Simulation summary

With HSE06, we obtain for Ga4N2AsSb in Pmm2 a mean density of states in a window of roughly ±0.4 eV centred on EF of 0.136 states/eV per atom and a maximum phonon frequency at Γ (simulation cell) of 638.7 cm^-1. Calculations on RuPd2Al3 in P4/mmm with HSE06 yield a mean density of states in a window of roughly ±0.4 eV centred on EF of 0.214 states/eV per atom and a maximum phonon frequency at Γ (simulation cell) of 407.2 cm^-1. Calculations on Ca2Co4B4ON in Cmmm with HSE06 yield a mean density of states in a window of roughly ±0.4 eV centred on EF of 0.253 states/eV per atom, a shear modulus (VRH average) of 88.59 GPa, a VRH-averaged elastic modulus E of 231.7 GPa, a maximum phonon frequency at Γ (simulation cell) of 1148 cm^-1, a ν_VRH of 0.307 and a vL (polycrystal) of 7.737 km s⁻¹. With r2SCAN, we obtain for Sc6Pd3Li2Ag in Immm a mean density of states in a window of roughly ±0.4 eV centred on EF of 0.726 states/eV per atom, a maximum phonon frequency at Γ (simulation cell) of 376.2 cm^-1 and an enthalpy of mixing ΔH_mix from the Fm-3m end members Sc2PdAg and Sc2PdLi of -3.326 meV/atom. With HSE06, we obtain for LaCo2BSi in I4mm a mean density of states in a window of roughly ±0.4 eV centred on EF of 0.348 states/eV per atom. Calculations on Y6Pd2LiZn3 in I4mm (on the lattice of Y6Pd2LiAg3) with GAM yield a mean density of states in a window of roughly ±0.4 eV centred on EF of 0.877 states/eV per atom. Calculations on VCrPt4 in Pmmm with r2SCAN (remark: doubtful) yield a mean density of states in a window of roughly ±0.4 eV centred on EF of 0.763 states/eV per atom, a spin polarization P close to the Fermi level of 14.75 %, a maximum phonon frequency at Γ (simulation cell) of 275.9 cm^-1 and a max. atomic spin moment ms of 2.807 μ_B. Calculations on Nb11Os in Immm with AM05 yield a mean density of states in a window of roughly ±0.4 eV centred on EF of 1.119 states/eV per atom. With rev-vdW-DF2, we obtain for Sc8In in I4/mmm a mean density of states in a window of roughly ±0.4 eV centred on EF of 1.704 states/eV per atom. Calculations on Ru2IrZn6Pd3 in Cmmm with HSE06 yield a mean density of states in a window of roughly ±0.4 eV centred on EF of 0.509 states/eV per atom. With rev-vdW-DF2, we obtain for Sc2FeCuCo4C2 in I4/mmm a mean density of states in a window of roughly ±0.4 eV centred on EF of 0.643 states/eV per atom. Calculations on FePd2Pt in P4/mmm with TASK yield a mean density of states in a window of roughly ±0.4 eV centred on EF of 0.627 states/eV per atom, a spin polarization P close to the Fermi level of -37.51 % and a max. atomic spin moment ms of 3.664 μ_B. Calculations on WVGe in P4/nmm with mBEEF yield a mean density of states in a window of roughly ±0.4 eV centred on EF of 0.706 states/eV per atom. Calculations on La3PSeS in C2 with vdW-DF-C09 yield a mean density of states in a window of roughly ±0.4 eV centred on EF of 0.467 states/eV per atom. With r²SCAN+rVV10, we obtain for MnIr3 in P2/m a mean density of states in a window of roughly ±0.4 eV centred on EF of 0.872 states/eV per atom and a max. atomic spin moment ms of 3.696 μ_B. With r2SCAN, we obtain for SrCaPtAg in C2 a mean density of states in a window of roughly ±0.4 eV centred on EF of 0.397 states/eV per atom and a maximum phonon frequency at Γ (simulation cell) of 183.2 cm^-1. Calculations on CaTi2O4 in Cmcm with r2SCAN yield a mean density of states in a window of roughly ±0.4 eV centred on EF of 0.417 states/eV per atom. With revTPSS, we obtain for RbAg3Mg4Sb4 in I4mm a mean density of states in a window of roughly ±0.4 eV centred on EF of 0.219 states/eV per atom. Calculations on MgCdZr2Zn2 in Imma with HSEsol yield a mean density of states in a window of roughly ±0.4 eV centred on EF of 0.422 states/eV per atom and an enthalpy of mixing ΔH_mix from the P4/nmm end members MgZrZn and CdZrZn of -23.08 meV/atom. With r2SCAN, we obtain for NbAl in C2/m a mean density of states in a window of roughly ±0.4 eV centred on EF of 0.451 states/eV per atom and a maximum phonon frequency at Γ (simulation cell) of 330.1 cm^-1. With PBEsol, we obtain for zirconium dialuminide (ZrAl2) in P6/mmm a mean density of states in a window of roughly ±0.4 eV centred on EF of 0.466 states/eV per atom and a maximum phonon frequency at Γ (simulation cell) of 426.4 cm^-1. Calculations on Ta5Mo in Cmmm with N12 yield a mean density of states in a window of roughly ±0.4 eV centred on EF of 1.151 states/eV per atom. With r²SCAN+rVV10, we obtain for Zr4S3SeTe4 in P3m1 a mean density of states in a window of roughly ±0.4 eV centred on EF of 0.233 states/eV per atom, a shear modulus (VRH average) of 17.51 GPa, a VRH-averaged elastic modulus E of 44.02 GPa, an elastic stiffness coefficient c11 of 96.05 GPa, an elastic stiffness coefficient c12 of 23.31 GPa and an elastic stiffness coefficient c13 of 10.56 GPa. Calculations on NbV2Al3 in C2/m with LDA yield a mean density of states in a window of roughly ±0.4 eV centred on EF of 0.709 states/eV per atom.